Calculated properties

An In atom (neighbours O at 2.07, 2.08, 2.10, 2.14 and 2.26 Å; nearest metal Zn at 2.96 Å; 5.43 Å from the defect) at an O vacancy holding one H (charge 0; as H on metal; the missing O was bonded to 1 In and 3 Zn; nearest metals Zn at 1.7 Å, Zn at 1.9 Å, Zn at 2.6 Å, In at 2.7 Å and Ga at 3.2 Å) in InGaZnO$_{4}$ in the amorphous phase was studied in HSE06 on r²SCAN geometries (remark: not checked against measurements; a learned potential made the glass; this method's Ga and In couplings were 30 to 70% too small in two measured radicals; the isotropic part lacks core polarization; this form is never the stable one in HSE06), where its isotropic ¹¹⁵In hyperfine coupling equals 100 MHz, its principal ¹¹⁵In hyperfine value (smallest in size) equals 99.0 MHz, its principal ¹¹⁵In hyperfine value (middle in size) equals 99.0 MHz and its principal ¹¹⁵In hyperfine value (largest in size) equals 103 MHz.